Simulation summary

r2SCAN gives PtCu (space group Fd-3m) a modulus of rigidity of 78 GPa and a Young modulus of 210 GPa.
r²SCAN+rVV10 gives tetragonal ordered BeGe0.5Si0.5As2 (space group No. 82) a modulus of rigidity of 61 GPa and a Young modulus of 147 GPa.
r2SCAN predicts that monoclinic Sc2Hf3MoN6 (space group No. 12) has a modulus of rigidity of 168 GPa and a Young modulus of 417 GPa.
r²SCAN+rVV10 gives rhombohedral SiC (silicon carbide) (space group No. 160) a modulus of rigidity of 201 GPa and a Young modulus of 467 GPa. Experimentally, SiC (phase not stated) has a shear modulus of 187 GPa (ceramic) and a Young's modulus of 400 GPa (whisker).
r²SCAN+U gives orthorhombic MnF2 (manganese difluoride) (space group No. 60) a modulus of rigidity of 25 GPa and a Young modulus of 69 GPa. In experiments on MnF2 (rutile, P42/mnm), the shear modulus is 31.65 GPa (300 K, Hill average of single-crystal constants, pulse ultrasonic).
r2SCAN gives CuAu-I-type platinum manganese a modulus of rigidity of 95 GPa and a Young modulus of 243 GPa.
r²SCAN+rVV10 gives triclinic ordered Nd2YMgO5Br0.25Cl0.75 (space group No. 1) a modulus of rigidity of 54 GPa and a Young modulus of 136 GPa.
r2SCAN gives tetragonal Ti2Ag2Al (space group No. 139) a modulus of rigidity of 57 GPa and a Young modulus of 143 GPa.
r²SCAN+rVV10 gives trigonal Ga3Si4S3 (space group No. 164) a modulus of rigidity of 29 GPa and a Young modulus of 72 GPa.
r2SCAN gives tetragonal HfVGe (space group No. 139) a modulus of rigidity of 89 GPa and a Young modulus of 220 GPa.
r²SCAN+U gives hexagonal NiTeO3 (nickel tellurite) (space group No. 173) a modulus of rigidity of 34 GPa and a Young modulus of 85 GPa.
r2SCAN gives cubic FeNiSb6 (space group No. 201) a modulus of rigidity of 62 GPa and a Young modulus of 151 GPa.